DFT results

## CdCl2-type nickelous iodide, two-dimensional crystal, 3 layers thick
LDA (VWN) results
remark: not the ground state
net spin moment: 0.63 Bohr magnetons per atom

## MoWSe3Te in P3m1, No. 156, neutral molybdenum antisite on the tungsten site (Mo_W), periodic cell with 24 atoms
PBEsol results
computed widest band gap in the vicinity of the Fermi level: 0.608 eV
computed HOMO-LUMO energy gap ΔEHL: 0.608 eV

## (0001) Ga3Pt2 surface in P-3m1, No. 164, 21.0 Å thick
r²SCAN results
surface energy: 1.21 J/m²

## (110) Ni2Fe3 surface in I4/mmm, No. 139, 5.3 Å thick
PBE results
net spin moment: 1.96 Bohr magnetons per atom